PBEsol predicts that ordered AlP0.25As0.5Sb0.25 [Pmm2, No. 25] (+2% biaxial strain in the (001) plane) (remark: doubtful) has a static dielectric constant of 12.4.
PBEsol predicts that ordered Ge0.5Si0.5O2 [Cmmm, No. 65] (-0.8% uniaxial strain along [100]) has a static dielectric constant of 12.1.
PBEsol predicts that AlBN2 [P3m1, No. 156] (+2% biaxial strain in the (0001) plane, other dimensions held) has a static dielectric constant of 11.4.
PBEsol gives AlH3 (aluminum hydride) [R-3c, No. 167] (-1.5% biaxial strain in the (10-10) plane) a static dielectric constant of 12.6.
PBEsol gives ordered SrZr0.5Ti0.5O3 [I4/m, No. 87] a static dielectric constant of 73.8.
PBE predicts that SnO2 (tin dioxide) [P3121, No. 152] has a static dielectric constant of 7.6. Experimentally, SnO2 (cassiterite, P42/mnm) has a static permittivity of 14 (natural mineral grains).
PBEsol predicts that GeSi5N8 [I-4] (+4.5% biaxial strain in the (100) plane) has a static dielectric constant of 10.3.
PBEsol+D3(BJ)-ATM predicts that ordered Ge0.5Si0.5C [P-6m2, No. 187] (+0.5% uniaxial strain along [0001]) has a static dielectric constant of 19.8.